Computed values

Task: estimate the ωB97X-D3(BJ) result for gaseous VOF2⁻ (triplet, anion of: difluorooxovanadium).
Answer: internuclear separation R(V–O) 1.621 Å, V–F distance (center to ligand) 1.870 Å, angle F-V-F 112 ° and fluorine–vanadium–oxygen angle 124 °

Q: What does B3LYP-D4/C-PCM give for the second transition state in the aqueous cleavage of the V-O bond of VO(OH)2-OVO(OH)2 (a cluster model of V2O5) by H2O2 (keeping its O-O bond) (3 further explicit waters, etchant at 1 mol/L, a path on which the metal first binds the new group; at this point: H transfer)?
A: The V-O bond distance (bond to the leaving group) is 1.935 Å and the magnitude of the imaginary vibrational frequency is 514 cm-1.

Task: estimate the ωB97X-D3(BJ) result for gaseous V(O)H3 (name: trihydridooxovanadium).
Answer: internuclear separation R(V–O) 1.532 Å, V–H distance (center to ligand) 1.625 Å, angle H-V-H 115 ° and hydrogen–vanadium–oxygen angle 104 °

Task: estimate the ωB97X-D3(BJ) result for gaseous V(OH)3⁻ (quartet, anion of: trihydroxovanadium).
Answer: V–O distance (center to ligand) 1.911 Å and angle O-V-O 120 °

Q: What does B3LYP-D4/C-PCM give for the transition state in the aqueous cleavage of the V-O bond of VO(OH)2-OVO(OH)2 (a cluster model of V2O5) by acid hydrolysis with H3O⁺ (3 further explicit waters, etchant at 1 mol/L, hydrolysis; at this point: V-O breaks)?
A: The V-O bond distance (bond to the leaving group) is 2.984 Å and the magnitude of the imaginary vibrational frequency is 40 cm-1.

Task: estimate the ωB97X-D3(BJ) result for gaseous VO⁺ (triplet, cation of: vanadium monoxide).
Answer: internuclear separation R(V–O) 1.521 Å

Task: estimate the ωB97X-D3(BJ) result for gaseous VOBr3⁻ (doublet, anion of: tribromooxovanadium).
Answer: internuclear separation R(V–O) 1.554 Å, V–Br distance (center to ligand) 2.406 Å, minimum bond angle θ(Br–V–Br) 104 °, widest Br–V–Br angle 114 °, smallest Br–V–O bond angle 106 ° and widest Br–V–O angle 113 °

Task: estimate the ωB97X-D3(BJ) result for gaseous VOF⁻ (quartet, anion of: fluorooxovanadium).
Answer: internuclear separation R(V–O) 1.637 Å, internuclear separation R(V–F) 1.877 Å and fluorine–vanadium–oxygen angle 142 °